{"compound": "Y5Al3C4", "space_group": "P4/mbm", "method": "DFT (r2SCAN)", "energy of formation [eV per atom]": -0.52}
{"compound": "MnCuLa2O6", "space_group": "C2/m, no. 12", "method": "r2SCAN+U and HSE06", "highest polar longitudinal frequency [cm-1]": 711}